First-principles data

Compound, Symmetry, Case, Theory, Remark, Result
Si, No. 227, "F on an interstitial site at the Frank sessile partial dislocation of interstitial type, Burgers vector 1/3⟨111⟩, line along ⟨110⟩, fault plane (111), core structure: 5/7 ring, with every atom fourfold, one defect per 15.4 Å of line", HSE06 on r²SCAN geometries, the same calculation in r2SCAN missed its lab check, "binding energy to the dislocation (positive if they attract, Fermi level 0.19 eV above the valence band) 1.18 eV; binding energy to the dislocation (positive if they attract, Fermi level 0.8 eV above the valence band) 1.18 eV"
gaseous Co(OMe), -, name: methoxocobalt, PBE0-D3(BJ)//ωB97X-D3(BJ), a ground state's spin is unsure, electronic energy of the quintet relative to the triplet 0.07 eV
D513 Cu2Al3(11-20) with one adsorbed O atom per cell, -, 142 Å² surface cell, r²SCAN, -, mean Al-O bond length between added atoms and the substrate 1.76 Å; mean Cu-O bond length between added atoms and the substrate 2.21 Å
gaseous GaH(NMe2)⁺, -, cation of: (dimethylamido)hydridogallium, ωB97M-V//ωB97X-D3(BJ), -, ground-state spin multiplicity 1